First-principles data

Q: What does r2SCANh, of the electrons alone, at long wavelengths give for K2CdGeSe2S2 [Fmm2, #42]?
A: The birefringence magnitude is 0.342 and the refractive index is 2.130.

Task: estimate the r2SCAN+rVV10 result for Tl2SnTeS2 [Pnma].
Answer: shear modulus μ 9 GPa and Young's modulus E 24 GPa

Q: What does r²SCAN give for AlC2P [Pmc21]?
A: The net spin moment is 0.00 μ_B/atom.

Q: What does r²SCAN give for CrN [P-6m2, #187]?
A: The ΔEf is -0.53 eV atom⁻¹.
Experimentally, CrN (rock salt (B1), Fm-3m) has a formation enthalpy of -0.611 eV/atom (298 K).

Q: What does r²SCAN give for Ca5Mg12Al12 [I-43m, #217]?
A: The volume is 21.3 Å³ per atom.

Task: estimate the r2SCAN+rVV10 result for NiGeS [Pca21].
Answer: lattice contribution to the thermal conductivity along a at 300 K (Boltzmann transport, r2SCAN functional) 16.95 W/(m·K), κL along b at 300 K (r2SCAN, phonon BTE) 16.26 W/(m·K), lattice thermal conductivity κL in the c direction at 300 K from the phonon BTE with the r2SCAN functional 18.96 W/(m·K), thermal-conductivity-weighted median phonon mean free path at 300 K from r2SCAN BTE calculations 84.0 nm, isotopically pure average lattice thermal conductivity at 300 K (r2SCAN, BTE) 18.72 W/(m·K) and 4ph scattering rate Γ_4ph normalised by the total rate for heat-carrying modes at 300 K (BTE with r2SCAN force constants) 3.0 %

Q: What does the Boltzmann equation for a metal (on r2SCAN's electron-phonon coupling, with PBEsol's spin-orbit correction) give for ReB2 [R-3m, #166] (spin-orbit: if heavy)?
A: The phonon-limited electrical resistivity at 300 K (r2SCAN, including any spin-orbit correction) is 10.00 μΩ cm, the r2SCAN electron-phonon resistivity at 300 K in the lowest-resistivity direction, including any SOC correction is 4.83 μΩ cm, the r2SCAN electrical resistivity anisotropy ratio (max/min, including any SOC correction) is 4.46, the electron mean free path λ at 300 K (r2SCAN, with any SOC correction) is 10.4 nm, the Drude scattering time τ at 300 K is 11.8 fs and the r2SCAN resistivity of a square wire of width 8 nm at 300 K, including any spin-orbit correction is 7.7 μΩ cm.

Q: What does r²SCAN give for ordered W0.75Mo0.25 [Fm-3m, #225]?
A: The shear modulus μ is 149 GPa and the Young's modulus E is 386 GPa.